r2SCAN+rVV10 run on one Ti atom on free-standing monolayer 1H-MoS2 with one S vacancy in the upper face (remark: not checked against measurements; the top is a crossing of two electronic states; assumes that the spin changes freely) finished: barrier to pass through the sheet from where it lands (from above) = 4.83 eV, barrier to pass through the sheet from where it lands (from below) = 2.83 eV
RPBE on r2SCAN+rVV10 geometries run on one Ag atom on free-standing graphene with a N-substituted C monovacancy (3 N atoms replacing the rim atoms) (remark: not checked against measurements) finished: barrier to pass through the sheet from where it lands = 4.55 eV
r2SCAN+rVV10 run on one Bi atom on a free-standing 1H-WSe2 monolayer with an Se tetravacancy, two adjacent sites vacant in both the top and bottom faces (remark: not checked against measurements; leaving the opening costs more) finished: barrier to pass through the sheet from where it lands = 2.25 eV
rev-vdW-DF2 on r2SCAN+rVV10 geometries run on Al single atom on a free-standing 1H-WSe2 monolayer with a single O-for-Se substitution in the top Se layer (remark: not checked against measurements) finished: barrier to pass through the sheet from where it lands (from above) = 3.34 eV, barrier to pass through the sheet from where it lands (from below) = 2.53 eV